With DFT-r2SCAN, we obtain for a dilute Pd solute in Zr2AlC MAX phase (space group P63/mmc) a heat of solution of Pd on Al's site at saturation of 1.50 eV and a change of volume by one atom of Pd on Al's site of -2.5 Å³.